compound	system	method	remark	E(+2/+1) − E$_v$, 1L-WSe$_2$ [eV]	E(+1/0) − E$_v$, 1L-WSe$_2$ [eV]
W_Hf defect near the amorphous HfO$_2$/1L WSe$_2$ interface	3.4 Å from interface 1 in a-HfO$_2$, coordinated by 6 O	HISS	one site in one model; the same calculation in HSE06 missed its lab check	0.38	1.18